Calculated properties

Task: estimate the r2SCAN result for Zr3Ir2RhAl3 (space group P-62m).
Answer: formation energy from the elements -0.99 eV/atom

Task: estimate the PBEsol result for NbZn$_{2}$Tl intermetallic (space group No. 123).
Answer: formation energy from the elements 0.07 eV/atom

Task: estimate the SCAN result for Ca$_{2}$Ir$_{2}$Al intermetallic (space group No. 71) (remark: doubtful: it includes the strain energy of another functional's geometry).
Answer: formation energy from the elements -0.71 eV/atom

Task: estimate the HSE06 result for C10H8Br2F2Sb2Pd (space group P-1) (remark: doubtful: it includes the strain energy of another functional's geometry).
Answer: formation energy from the elements 0.01 eV/atom

Task: estimate the TM result for SnGeBi4Te8 (space group C2/m) (remark: doubtful: it includes the strain energy of another functional's geometry).
Answer: formation energy from the elements -0.23 eV/atom

Q: What does WC give for V2N (space group P42/mnm)?
A: The formation energy from the elements is -1.17 eV/atom.
In the lab, V2N (P-31m) shows a formation enthalpy of -264.5 kJ/mol (298 K).

Q: What does HSE06 give for platinum selenide (PtSe$_{2}$) (space group No. 14) (remark: doubtful: it includes the strain energy of another functional's geometry)?
A: The formation energy from the elements is -0.43 eV/atom.

Task: estimate the PBEsol result for Ba$_{2}$Na$_{4}$Sn$_{2}$SeS$_{5}$Te$_{2}$ (space group No. 8).
Answer: formation energy from the elements -1.11 eV/atom

Q: What does BLYP give for Co$_{3}$Ge$_{2}$S$_{2}$ (space group No. 166)?
A: The formation energy from the elements is -0.14 eV/atom.

Q: What does SevenNet-l3i5 (machine-learned potential) give for MgAl$_{2}$GeO$_{6}$ (space group No. 164) (remark: doubtful: it includes the strain energy of another functional's geometry)?
A: The formation energy from the elements is -2.41 eV/atom.

Task: estimate the MACE-MPA-0 (machine-learned potential) result for AgCu$_{6}$ intermetallic (space group No. 166).
Answer: formation energy from the elements 0.09 eV/atom

Q: What does PBEsol give for titanium vanadium platinum silicide (Ti$_{3}$VPt$_{2}$Si$_{3}$) (space group No. 156)?
A: The formation energy from the elements is -0.25 eV/atom.

Task: estimate the PET-OMat-S (machine-learned potential) result for strontium manganese nickel germanide (SrMnNiGe$_{2}$) (space group No. 22) (F222-ordered).
Answer: formation energy from the elements -0.39 eV/atom

Task: estimate the HSE06 result for lanthanum indium oxide (La$_{2}$InO$_{2}$) (space group No. 139).
Answer: formation energy from the elements -2.50 eV/atom

Task: estimate the revTPSS result for HfMnRhCo intermetallic (space group No. 216).
Answer: formation energy from the elements -0.43 eV/atom

Q: What does rVV10 give for Ti$_{3}$Al intermetallic (space group No. 194) (remark: doubtful: it includes the strain energy of another functional's geometry)?
A: The formation energy from the elements is -0.28 eV/atom.
Measurements on it find a formation enthalpy of -101.2 kJ/mol, or -0.26222 eV/atom (from fcc Al and alpha-Ti).

Q: What does r2SCAN give for AgCdSeF (space group P4/nmm)?
A: The formation energy from the elements is -1.05 eV/atom.

Q: What does WC give for Sr$_{2}$Zn$_{3}$Al$_{5}$ intermetallic (space group No. 115) (remark: doubtful: it includes the strain energy of another functional's geometry)?
A: The formation energy from the elements is -0.25 eV/atom.

Task: estimate the rSCAN result for Mg$_{2}$Hg$_{2}$S$_{3}$Se (space group No. 160) (remark: doubtful: it includes the strain energy of another functional's geometry).
Answer: formation energy from the elements -0.91 eV/atom

Q: What does r2SCAN give for B2 NiTi (space group Pm-3m)?
A: The formation energy from the elements is -0.33 eV/atom.
When it is measured, the formation enthalpy is -67.7 kJ/mol, or -0.351 eV/atom (B2, 298.15 K, calorimetry).

Task: estimate the WC result for cesium lithium zinc telluride (CsLiZnTe$_{2}$) (space group No. 119).
Answer: formation energy from the elements -0.87 eV/atom

Q: What does HSE06 give for calcium titanium hydride (CaTiH$_{5}$) (space group No. 74)?
A: The formation energy from the elements is -0.26 eV/atom.

Q: What does rVV10 give for C4N5Te3 (space group P-1)?
A: The formation energy from the elements is 0.51 eV/atom.

Q: What does PBEsol give for Mg$_{3}$Sc$_{4}$Al intermetallic (space group No. 123)?
A: The formation energy from the elements is -0.15 eV/atom.

Q: What does r2SCAN give for Hg$_{3}$Zn$_{2}$CdS$_{3}$Se$_{3}$ (space group No. 8)?
A: The formation energy from the elements is -0.51 eV/atom.

Q: What does LDA give for UIrSn$_{2}$ intermetallic (space group No. 71)?
A: The formation energy from the elements is -0.06 eV/atom.

Q: What does r2SCAN give for indium gallium aluminum antimonide (InGa$_{3}$AlSb$_{5}$) (space group No. 8)?
A: The formation energy from the elements is -0.22 eV/atom.

Task: estimate the MACE-MPA-0 (machine-learned potential) result for NbWMn4 (space group P-3m1, No. 164).
Answer: formation energy from the elements -0.19 eV/atom

Q: What does PBEsol give for BaSb (space group P-6m2)?
A: The formation energy from the elements is -0.99 eV/atom.

Q: What does rSCAN give for AcCuTeO$_{6}$ (space group No. 149) (remark: doubtful: it includes the strain energy of another functional's geometry)?
A: The formation energy from the elements is -1.88 eV/atom.

Task: estimate the r2SCAN+SOC result for YGe3 (space group Cmcm).
Answer: formation energy from the elements -0.48 eV/atom

Q: What does r2SCAN give for NaCl-type InSe?
A: The formation energy from the elements is -0.55 eV/atom.
In experiments on InSe (rhombohedral, R3m), the formation enthalpy is -118 kJ/mol (298 K).